Formula; Space group; Method; Remark; Magnetic moment [Bohr magnetons per atom]
Gd6C2O5; R-3m; DFT (r2SCAN); the magnetic order is undecided; 0.00
Ni2 O5 Sr1; C2/c, no. 15; r2SCAN+rVV10; -; 0.00
CsInI3; Pm-3m; r2SCAN+rVV10; -; 0.00
CrV2SbO8; C2/m; hybrid DFT (HSE06); -; 0.42
VO; P63/mmc; HSE06+D3; -; 0.00
Cd1 Na2 Se4 Sn1; I-42m, no. 121; r2SCAN+rVV10; -; 0.00
Ca2SiB7; Cmmm; DFT (r2SCAN); -; 0.00
C2 Li2 Mg1 O6; P-3, no. 147; PBE0; -; 0.00